First-principles data

Formula & Symmetry & Case & Functional & Remark & Work function [eV] \\
\hline
HfVAu$_{4}$ & P4/mmm & (110) slab, 4.9 Å film & r2SCAN & doubtful & 4.49 \\